First-principles data

When a Te dopant on a Sb site (Te_Sb) (next to 2 Al and 2 Ga) in ordered Ga0.75Al0.25Sb (space group Pmm2, #25) (1 out of 16) is calculated with r2SCAN meta-GGA (remark: doubtful), the substitution energy E_sub is 0.5 eV.
When NbBiNa2O6 (space group Fm-3m, #225) is calculated with revTPSS, the volume is 14 Å³ per atom.
When Zn3CdMg2O6 (space group C2, #5) is calculated with DFT (PBE), the volume is 13 Å³ per atom.
When AlZr2N (space group P63/mmc, #194) is calculated with AM05, the average DOS within approximately ±0.2 eV of the Fermi level is 0.379 states/eV per atom.
When Sb substituting for Sn in TiSnS2Te2 (space group P3m1) (1 in 4) is calculated with optB88-vdW (remark: doubtful: it includes the strain energy of another functional's geometry), the substitution energy E_sub is 0.5 eV.
We ran DFT (PBE) on the (010) surface of CoAs (space group Pnma) (3.5 Å film) and found that its average DOS within approximately ±0.4 eV of the Fermi level is 0.766 states/eV per atom, its highest spin moment of any atom is 0.011 Bohr magnetons and its spin polarization around the Fermi energy is -3.63 %.
When the (010) surface of NiSb2 (space group Pnnm) (6.4 Å film) is calculated with DFT-LDA, the average DOS within approximately ±0.2 eV of the Fermi level is 0.900 states/eV per atom.
We ran DFT (PBEsol) on the neutral N vacancy (V_N) (next to 1 Al and 3 Ga) in Al2GaN3 (space group P3m1, #156) (supercell of 24 atoms) and found that its average outward displacement of the defect's nearest neighbors is -0.066 Å and its maximum change in position of a host atom is 0.078 Å.